Computed values

Calculations on MnCo2CuN (P4/mmm) with optPBE-vdW yield a magnetic moment per atom of 0.98 μB/atom.
With HSE06+BSE, we obtain for β-Si$_3$N$_4$ (uniaxially strained by +1% along [0001]) a n$_{BSE}$(589 nm) of 2.093. Measurements on unstrained Si3N4 (β, P63/m) find a refractive index of 2.04 (single crystal, at 589 nm, along c, immersion).
Calculations on HgCdSSe (R3m, No. 160) with LDA yield a V/N of 25.8 Å³/atom.
With SOGGA11, we obtain for Sr$_2$AuP (Fm$\bar{3}$m, No. 225) a m$_h$* (harmonic average over directions) of 0.173 m_e, a polycrystalline shear modulus in the Voigt-Reuss-Hill approximation of 24.69 GPa, an aggregate Young's modulus Y (VRH) of 60.72 GPa, a c$_{11}$ of 90.37 GPa and a c$_{12}$ of 10.94 GPa.